First-principles data

crystal & case & theory & remark & NQCC C_Q for ¹⁷O [MHz] \\
\hline
amorphous InGaZnO4 & O atom (bonded to 2 In and 1 Ga; 2.98 Å from the defect) at an O vacancy holding one H (charge -1; as H on metal; the missing O was bonded to 1 In, 1 Ga and 1 Zn; nearest metals In at 1.5 Å, Ga at 1.6 Å, Ga at 2.6 Å, Ga at 3.5 Å and Ga at 3.6 Å) & HSE06 on r2SCAN geometries & such values missed their lab check; a learned potential made the glass; the structure isn't a minimum in HSE06; metals trap two of the electrons, and in HSE06 such forms are almost never as stable as charge +1 & 5.93 \\